Computed values

We ran r²SCAN+U on RbScO2 in #166 and found that its magnetic moment per atom is 0.00 μ_B/atom.
We ran r²SCAN+U on Cr3V2O10 in #1 and found that its magnetic moment per atom is 0.53 μ_B/atom.
When PbScF5 in #129 is calculated with r²SCAN+rVV10, the magnetic moment per atom is 0.00 μ_B/atom.
When Yb3As2 in R-3 is calculated with r²SCAN, the magnetic moment per atom is 0.01 μ_B/atom.
When Y3Th3O4Te10 in #38 is calculated with r²SCAN+rVV10, the magnetic moment per atom is 0.00 μ_B/atom.
When Mg2Si in #139 is calculated with PBE, the magnetic moment per atom is 0.00 μ_B/atom.
When LaIrSe3 in #62 is calculated with r²SCAN, the magnetic moment per atom is 0.00 μ_B/atom.
When Ni(ClO2)(SeO4) in P-1 is calculated with r²SCAN+U, the magnetic moment per atom is 0.00 μ_B/atom.
We ran r²SCAN on Cs3NaPb4 in #59 and found that its magnetic moment per atom is 0.00 μ_B/atom.
We ran PBE on LuVB4 in #65 and found that its magnetic moment per atom is 0.00 μ_B/atom.
We ran r²SCAN+rVV10 on LaZrN2I in #63 and found that its magnetic moment per atom is 0.00 μ_B/atom.
When PHCl2 in P-1 is calculated with r²SCAN+D4, the magnetic moment per atom is 0.00 μ_B/atom.
We ran r²SCAN on UOs2Be2 in #139 and found that its magnetic moment per atom is 0.31 μ_B/atom.
When Li3Ga(BO3)2 in P-1 is calculated with r²SCAN, the magnetic moment per atom is 0.00 μ_B/atom.
When BaPb2TeO6 in #8 is calculated with r²SCANh, the magnetic moment per atom is 0.00 μ_B/atom.
Measurements on CoPt (tetragonal, P4/mmm) find a saturation moment per atom of 1.18 μB (low temperature). When CoPt in #141 is calculated with PBE, the magnetic moment per atom is 1.12 μ_B/atom.
When LuOsB4 in #55 is calculated with r²SCAN, the magnetic moment per atom is 0.00 μ_B/atom.
We ran PBE on Cs3MgCl5 in #140 and found that its magnetic moment per atom is 0.00 μ_B/atom.
We ran HSE06 on NaAl(CN2)2 in R-3m and found that its magnetic moment per atom is 0.00 μ_B/atom.
We ran r²SCAN on NaPt2B2 in #70 and found that its magnetic moment per atom is 0.00 μ_B/atom.
We ran r²SCAN on K3MnO3 in P-1 and found that its magnetic moment per atom is 0.00 μ_B/atom.
When Rb2AgCoCl6 in #12 is calculated with r²SCAN+U+rVV10 (remark: the magnetic order is undecided), the magnetic moment per atom is 0.00 μ_B/atom.
We ran PBE on K2CaBeF6 in #225 and found that its magnetic moment per atom is 0.00 μ_B/atom.
We ran PBE on Hf3O4NCl in #164 and found that its magnetic moment per atom is 0.00 μ_B/atom.
When Cu3Al2Te4I in #119 is calculated with r²SCANh, the magnetic moment per atom is 0.00 μ_B/atom.
When TbDyO2Cl2 in #51 is calculated with PBE (remark: 4f moments left out), the magnetic moment per atom is 0.00 μ_B/atom.
We ran PBE on Ta2S in P4/nmm and found that its magnetic moment per atom is 0.00 μ_B/atom.
We ran r²SCAN on NaBiO3 in #161 and found that its magnetic moment per atom is 0.00 μ_B/atom.
We ran r²SCAN on MgBe3SiC3 in R3m and found that its magnetic moment per atom is 0.00 μ_B/atom.
We ran r²SCAN+U on NiScV2O8 in #2 (remark: the magnetic order is undecided) and found that its magnetic moment per atom is 0.00 μ_B/atom.
When RbTiSe2 in #15 is calculated with r²SCAN (remark: the magnetic order is undecided), the magnetic moment per atom is 0.25 μ_B/atom.
We ran r²SCAN+rVV10 on SrHPO4 in P1 and found that its magnetic moment per atom is 0.00 μ_B/atom.